First-principles data

compound & system & theory & remark & quadrupole coupling C_Q of ⁷¹Ga [MHz] & field-gradient asymmetry η \\
\hline
amorphous GaZnO_x (Ga/Zn = 1/1) & Ga atom (with a share of the trapped electrons; neighbours O at 1.86, 1.90 and 1.98 Å; nearest metal Zn at 2.44 Å; 3.14 Å from the defect) at an O vacancy holding one H (charge -1; as H on metal; the missing O was bonded to 2 Ga and 1 Zn; nearest metals Zn at 1.7 Å, Ga at 1.9 Å, Zn at 2.5 Å, Zn at 3.0 Å and Ga at 3.1 Å) & DFT (r2SCAN) & such values missed their lab check; a learned potential made the glass; metals trap two of the electrons; includes a lasting rearrangement of the glass & -27.0 & 0.66 \\